Calculated properties

Crystal, Space group, Method, Result
NiMo6Te8, P1, DFT-r2SCAN, N_3d(EF) of Ni in states/(eV·Ni atom) 0.48; N_4d(EF) of Mo in states/(eV·Mo atom) 0.26; N_5s(EF) of Te in states/(eV·Te atom) 0.008; N_5p(EF) of Te in states/(eV·Te atom) 0.16
Zr3Ni2RuGa3, "P-62m, no. 189", DFT-r2SCAN, N_4d(EF) of Zr in states/(eV·Zr atom) 0.34; N_3d(EF) of Ni in states/(eV·Ni atom) 0.23; N_4d(EF) of Ru in states/(eV·Ru atom) 0.35; N_4s(EF) of Ga in states/(eV·Ga atom) 0.012; N_4p(EF) of Ga in states/(eV·Ga atom) 0.19
Sc2Cu5Al5, "Pmmm, no. 47", DFT-r2SCAN, N_3d(EF) of Sc in states/(eV·Sc atom) 0.72; N_3d(EF) of Cu in states/(eV·Cu atom) 0.077; N_3p(EF) of Al in states/(eV·Al atom) 0.26
La4SiN2, "Cmcm, no. 63", DFT-r2SCAN, N_5d(EF) of La in states/(eV·La atom) 0.72; N_4f(EF) of La in states/(eV·La atom) 0.072; N_3p(EF) of Si in states/(eV·Si atom) 0.14; N_2p(EF) of N in states/(eV·N atom) 0.070
YMgIr2Ga2, "P-3m1, no. 164", DFT-r2SCAN, N_4d(EF) of Y in states/(eV·Y atom) 0.24; N_5d(EF) of Ir in states/(eV·Ir atom) 0.23; N_4s(EF) of Ga in states/(eV·Ga atom) 0.032; N_4p(EF) of Ga in states/(eV·Ga atom) 0.18
Ti4Ta2C3As3, "C2/c, no. 15", DFT-r2SCAN, N_3d(EF) of Ti in states/(eV·Ti atom) 0.61; N_5d(EF) of Ta in states/(eV·Ta atom) 0.45; N_2p(EF) of C in states/(eV·C atom) 0.061; N_4s(EF) of As in states/(eV·As atom) 0.012; N_4p(EF) of As in states/(eV·As atom) 0.17
Zr12Zn3Al, "P4/mmm, no. 123", DFT-r2SCAN, N_4d(EF) of Zr in states/(eV·Zr atom) 0.95; N_3d(EF) of Zn in states/(eV·Zn atom) 0.016; N_3p(EF) of Al in states/(eV·Al atom) 0.14
BiMg2O4, "Fd-3m, no. 227", DFT-r2SCAN, N_6s(EF) of Bi in states/(eV·Bi atom) 0.077; N_6p(EF) of Bi in states/(eV·Bi atom) 0.003; N_2p(EF) of O in states/(eV·O atom) 0.056
AcRhRuO6, P312, DFT-r2SCAN, N_4d(EF) of Rh in states/(eV·Rh atom) 0.60; N_6d(EF) of Ac in states/(eV·Ac atom) 0.019; N_5f(EF) of Ac in states/(eV·Ac atom) 0.014; N_4d(EF) of Ru in states/(eV·Ru atom) 0.10; N_2p(EF) of O in states/(eV·O atom) 0.088
Ba2Au6GaSi2, "R-3m, no. 166", DFT-r2SCAN, N_5d(EF) of Ba in states/(eV·Ba atom) 0.48; N_5d(EF) of Au in states/(eV·Au atom) 0.073; N_4s(EF) of Ga in states/(eV·Ga atom) 0.076; N_4p(EF) of Ga in states/(eV·Ga atom) 0.51; N_3p(EF) of Si in states/(eV·Si atom) 0.33
Ba3Ag4Bi4, "Immm, no. 71", r²SCAN+rVV10, N_5d(EF) of Ba in states/(eV·Ba atom) 0.14; N_4d(EF) of Ag in states/(eV·Ag atom) 0.031; N_6s(EF) of Bi in states/(eV·Bi atom) 0.010; N_6p(EF) of Bi in states/(eV·Bi atom) 0.26
Sc4AgGa3, "P4/mmm, no. 123", DFT-r2SCAN, N_3d(EF) of Sc in states/(eV·Sc atom) 0.94; N_4d(EF) of Ag in states/(eV·Ag atom) 0.089; N_4s(EF) of Ga in states/(eV·Ga atom) 0.014; N_4p(EF) of Ga in states/(eV·Ga atom) 0.15